Simulation summary

Heusler LuPd2In (Fm-3m), (100) surface, ending in half a plane of Pd over LuIn | r2SCAN | surface energy σ: 1.51 J m⁻²